Calculations on a Ga atom (bonded to 4 O; 3.88 Å from the defect) at interstitial H (charge +1; as a hydroxyl; nearest metals Ga at 2.5 Å, Zn at 2.7 Å, In at 2.8 Å, Ga at 3.4 Å and Ga at 3.4 Å) in amorphous mixed oxide of indium, gallium and zinc in the atomic proportions 1:3:2 with r²SCAN (remark: not checked against measurements; a learned potential made the glass; without the cell's charged background, about 0.2 eV higher per unit of positive charge; with the core hole its sign may differ) yield an initial-state Ga 1s binding-energy shift (relative to its element's mean in the defect-free film) of -0.03 eV and an initial-state Ga 1s binding-energy shift (relative to the same atom without the defect) of -0.04 eV. Calculations on an O atom (bonded to 1 In and 3 Zn; 3.52 Å from the defect) at an O vacancy holding one H (charge +1; as H on metal; the missing O was bonded to 1 Ga and 2 Zn; nearest metals Zn at 2.1 Å, Ga at 2.2 Å, Zn at 2.5 Å, Zn at 3.3 Å and Ga at 3.8 Å) in amorphous InGaZnO₄ with a low mass density of 5.53 g cm⁻³ with HSE06 on r2SCAN geometries (remark: such values missed their lab check; a learned potential made the glass; includes a lasting rearrangement of the glass) yield a quadrupole coupling C_Q of ¹⁷O of 1.78 MHz.